With HSE06 + SOC, we obtain for p-type conduction in tetragonal ZnAlBS<sub>4</sub> (space group No. 82) a thermopower S with 1e+18 carriers/cm³ at 900 K of 823 μV K⁻¹, a thermopower S with 1e+19 carriers/cm³ at 900 K of 624 μV K⁻¹, a thermopower S with 1e+20 carriers/cm³ at 900 K of 426 μV K⁻¹ and a thermopower S with 1e+21 carriers/cm³ at 900 K of 231 μV K⁻¹. Calculations on electrons in ZrCuSiAs (space group P4/nmm) with HSE06 + SOC yield a thermopower S with 1e+18 carriers/cm³ at 900 K of -17 μV K⁻¹, a thermopower S with 1e+19 carriers/cm³ at 900 K of -17 μV K⁻¹, a thermopower S with 1e+20 carriers/cm³ at 900 K of -17 μV K⁻¹ and a thermopower S with 1e+21 carriers/cm³ at 900 K of -13 μV K⁻¹. Calculations on holes in AgCuZnGeTe4 (space group I-4) with r2SCAN + SOC (remark: The undoped crystal's own electrons and holes change the coefficient by 10 μV/K or more up to 10²⁰ per cm³ at 300 K, up to 10²⁰ at 600 K and up to 10²⁰ at 900 K, and the second set's often at heavier doping and lower temperature too. Those values, of which some even have their sign reversed, hang on the overlap, and on giving electrons and holes the same relaxation time. r2SCAN can close a real gap. HSE06 gives these bands a gap of 0.19 eV) yield a thermopower S with 1e+18 carriers/cm³ at 900 K of -8 μV K⁻¹, a thermopower S with 1e+19 carriers/cm³ at 900 K of -4 μV K⁻¹, a thermopower S with 1e+20 carriers/cm³ at 900 K of 29 μV K⁻¹ and a thermopower S with 1e+21 carriers/cm³ at 900 K of 96 μV K⁻¹. Calculations on p-type conduction in monoclinic bismuth titanate (Bi<sub>4</sub>Ti<sub>3</sub>O<sub>12</sub>) (space group No. 7) with r2SCAN + SOC (remark: The holes are so heavy that they may hop rather than move in bands, which the calculation assumes) yield a thermopower S with 1e+18 carriers/cm³ at 900 K of 799 μV K⁻¹, a thermopower S with 1e+19 carriers/cm³ at 900 K of 601 μV K⁻¹, a thermopower S with 1e+20 carriers/cm³ at 900 K of 402 μV K⁻¹ and a thermopower S with 1e+21 carriers/cm³ at 900 K of 204 μV K⁻¹. Calculations on CB electrons in tetragonal CsAl(NH<sub>2</sub>)<sub>4</sub> (space group No. 85) with r2SCAN + SOC yield a thermopower S with 1e+18 carriers/cm³ at 900 K of -523 μV K⁻¹, a thermopower S with 1e+19 carriers/cm³ at 900 K of -326 μV K⁻¹ and a thermopower S with 1e+20 carriers/cm³ at 900 K of -146 μV K⁻¹. Calculations on p-type conduction in hexagonal scandium oxysulfide (Sc<sub>2</sub>O<sub>2</sub>S) (space group No. 194) with r2SCAN + SOC yield a thermopower S with 1e+18 carriers/cm³ at 900 K of 724 μV K⁻¹, a thermopower S with 1e+19 carriers/cm³ at 900 K of 526 μV K⁻¹, a thermopower S with 1e+20 carriers/cm³ at 900 K of 328 μV K⁻¹ and a thermopower S with 1e+21 carriers/cm³ at 900 K of 138 μV K⁻¹. Calculations on CB electrons in tetragonal silver zinc aluminum telluride AgZn<sub>2</sub>AlTe<sub>4</sub> (space group No. 121) with HSE06 + SOC yield a thermopower S with 1e+18 carriers/cm³ at 900 K of -415 μV K⁻¹, a thermopower S with 1e+19 carriers/cm³ at 900 K of -234 μV K⁻¹ and a thermopower S with 1e+20 carriers/cm³ at 900 K of -137 μV K⁻¹. Calculations on p-type conduction in trigonal ZrP<sub>2</sub>O<sub>6</sub>F<sub>2</sub> (space group No. 164) with HSE06 + SOC yield a thermopower S with 1e+18 carriers/cm³ at 900 K of 749 μV K⁻¹, a thermopower S with 1e+19 carriers/cm³ at 900 K of 550 μV K⁻¹, a thermopower S with 1e+20 carriers/cm³ at 900 K of 352 μV K⁻¹ and a thermopower S with 1e+21 carriers/cm³ at 900 K of 157 μV K⁻¹. With r2SCAN + SOC, we obtain for p-type conduction in trigonal cesium aluminum sulfate (CsAl(SO<sub>4</sub>)<sub>2</sub>) (space group No. 164) a thermopower S with 1e+18 carriers/cm³ at 900 K of 862 μV K⁻¹, a thermopower S with 1e+19 carriers/cm³ at 900 K of 664 μV K⁻¹, a thermopower S with 1e+20 carriers/cm³ at 900 K of 465 μV K⁻¹ and a thermopower S with 1e+21 carriers/cm³ at 900 K of 265 μV K⁻¹. Calculations on p-type conduction in hexagonal Ba<sub>3</sub>(BO<sub>3</sub>)(PO<sub>4</sub>) (space group No. 186) with HSE06 + SOC yield a thermopower S with 1e+18 carriers/cm³ at 900 K of 722 μV K⁻¹, a thermopower S with 1e+19 carriers/cm³ at 900 K of 524 μV K⁻¹, a thermopower S with 1e+20 carriers/cm³ at 900 K of 325 μV K⁻¹ and a thermopower S with 1e+21 carriers/cm³ at 900 K of 130 μV K⁻¹. With r2SCAN + SOC, we obtain for electrons in ZrTiO4 (space group I41/a) a thermopower S with 1e+18 carriers/cm³ at 900 K of -839 μV K⁻¹, a thermopower S with 1e+19 carriers/cm³ at 900 K of -640 μV K⁻¹, a thermopower S with 1e+20 carriers/cm³ at 900 K of -442 μV K⁻¹ and a thermopower S with 1e+21 carriers/cm³ at 900 K of -245 μV K⁻¹. Calculations on p-type conduction in rhombohedral Bi<sub>3</sub>O<sub>3</sub>(AsO<sub>4</sub>) (space group No. 160) with HSE06 + SOC yield a thermopower S with 1e+18 carriers/cm³ at 900 K of 806 μV K⁻¹, a thermopower S with 1e+19 carriers/cm³ at 900 K of 607 μV K⁻¹, a thermopower S with 1e+20 carriers/cm³ at 900 K of 409 μV K⁻¹ and a thermopower S with 1e+21 carriers/cm³ at 900 K of 211 μV K⁻¹.